Computed values

Formula & Symmetry & Case & Theory & Remark & Result \\
\hline
amorphous 10:1:1 indium-gallium-zinc oxide & - & O atom (bonded to 3 In and 1 Ga; 2.38 Å from the defect) at interstitial H (charge -1; as a hydroxyl; nearest metals In at 2.5 Å, In at 2.6 Å, In at 2.7 Å, In at 2.7 Å and In at 3.0 Å) & r2SCAN & such values missed their lab check; a learned potential made the glass; it may ionize in a larger cell; metals trap two of the electrons, and in HSE06 such forms are almost never as stable as charge +1; includes a lasting rearrangement of the glass & nuclear quadrupole coupling constant C_Q of ¹⁷O -2.53 MHz; quadrupolar asymmetry 0.21 \\
BN & P6$_{3}$mc, hexagonal & WZ, (0001)[2-1-10] shear loading, other σ$_{ij}$ = 0 & r2SCAN & - & bond distance r_B–N (bond with the largest elongation, shear strain 17.5%) 1.611 Å; bond distance r_B–N (bond with the largest elongation, shear strain 21%) 1.627 Å; bond distance r_B–N (bond with the largest elongation, shear strain 24.5%) 1.648 Å; bond distance r_B–N (bond with the largest elongation, shear strain 28%) 1.697 Å; bond distance r_B–N (bond with the largest elongation, shear strain 28.4%) 1.712 Å \\
(101) face of α-cristobalite (SiO$_{2}$) bearing 4.9 single silanols (≡Si–OH) per square nanometre & - & reaction O-SiH2Me* + NH3 → O-SiHMe(NH2)* + H2 (co-reactant's ligand exchange; following O-H* + SiH3Me → O-SiH2Me* + H2; the grafted Si is bonded to one O of the surface), calculated in a cell of 1.63 square nanometers & HSE06-D3(BJ)//r2SCAN+rVV10 with a CCSD(T) cluster correction & not checked against measurements & reactant adsorption energy (negative if bound) -0.67 eV; net energy change from isolated reactants to isolated products -0.84 eV; reaction energy from isolated reactants to adsorbed products (before desorption) -0.91 eV; desorption energy of the gas-phase product 0.06 eV \\
O interstitial at the (2 -3 5)/(-1 0 -1) asymmetric GB (104°) of NiSi (MnP structure) & - & rank 3 among 156 sites, lowest MLIP energy first, solute density 0.79 nm⁻² & r2SCAN & not checked against measurements; the solute changed the boundary's structure; may depend on the cell's size & segregation energy E$_{seg}$ referenced to the lowest-energy site in bulk NiSi (negative = favorable) -1.89 eV \\
amorphous fluorinated silicon oxide (SiOF) with 7 at.% fluorine (simulation cell Si$_{36}$F$_{8}$O$_{68}$) & - & reaction Si-O + HBr → Si-Br + H-O of one molecule with one Si-O bond, at a typical Si–O–Si linkage of 150°, breaking bond 1.62 Å, target Si bonded to 4 O, leaving O to 2 Si & PBE0-D3(BJ) on r2SCAN+rVV10 geometries & barely checked against measurements; the glass is a bond-switching model; probably about 0.2 eV too low, to judge by coupled cluster on molecules & energy of the activated complex relative to the free gas and the bare glass 1.63 eV; activation energy relative to the molecule's lowest-energy state next to the bond 1.72 eV \\
dissociation of adsorbed CH$_{3}$CH$_{2}$OH into adsorbed CH$_{3}$CH$_{2}$O and H on CH$_{2}$CHCH$_{2}$-precovered Rh(111) (3.0 CH$_{2}$CHCH$_{2}$ per nm²) & - & 1.01 nm² of surface per periodic cell & RPBE//rev-vdW-DF2 & any barrier to entering the layer is left out & apparent activation energy relative to the gas-phase reactant 1.33 eV \\
RuCp2 adsorbed on fluorinated anatase TiO2(001), with 4.7 terminal F per nm² & - & adsorbed as the whole molecule, 0.78 per square nanometre & r2SCAN+rVV10 & the real surface's reconstruction is left out & adsorption-induced deformation energy of the surface 0.67 eV; E(adsorbate in adsorbed geometry) − E(relaxed free adsorbate) 0.06 eV; interaction energy of the deformed adsorbate and surface -1.58 eV; nonlocal vdW term of the adsorption energy -0.52 eV \\
TiAl$_{3}$ & I4/mmm, tetragonal & Sb substitutional on Al, most favorable crystallographically distinct site & optB86b-vdW on r2SCAN geometries & not checked against measurements & heat of solution of antimony (references: bulk Sb and bulk Al) 0.25 eV \\